Computed values

compound & space group & functional & result \\
\hline
hexagonal MgCo6As3P & P-6m2 & r²SCAN & resistivity times mean free path along worst axis 102 ×10⁻¹⁶ Ω m² \\
Ba2Sr6Pd & Fm-3m & r²SCAN & site moments (Ba) 0.04 μB \\
La3Ni4Ga7 & C2/m & r²SCAN & states at the Fermi level 0.55 per eV per atom \\
tetragonal Sc2Sn3Bi & I41/amd & r²SCAN & absorption of a small sphere in water (400 to 700 nm) 13 μm²/μm³; absorption of a small sphere in water (700 to 1350 nm) 4.4 μm²/μm³ \\